When amorphous Al54Mg36Si10 oxide is calculated with HSE06 (remark: a learned potential made the glass), the calculated band gap Eg including band-tail states is 4.79 eV.
We ran HSE06 on amorphous Si0.81Ta0.19O1.28N0.55 (remark: a learned potential made the glass) and found that its calculated band gap Eg including band-tail states is 3.45 eV.
When amorphous SiO2-Ta2O5-La2O3 (molar ratio 51.9:25.9:22.2) is calculated with HSE06 (remark: a learned potential made the glass), the calculated band gap Eg including band-tail states is 5.22 eV.
When amorphous SiO2-Y2O3-Ta2O5-Al2O3 (molar ratio 51.9:21.5:17.8:8.9) is calculated with HSE06 (remark: a learned potential made the glass), the calculated band gap Eg including band-tail states is 5.15 eV.